At the rev-vdW-DF2 level, the dissociation of adsorbed CH3Br into adsorbed CH3 and adsorbed Br on the Si-terminated (021) surface of C49-TiSi2 (indexed with a < c < b) shows a carbon-bromine distance in the activated complex (bond being broken) of 2.62 angstrom, a ν_imag of the transition state (magnitude, slab frozen) of 265 1/cm, a total net Bader charge of the adsorbed species in the TS geometry of -0.47 e and a ZPE correction to the forward barrier of -0.08 eV.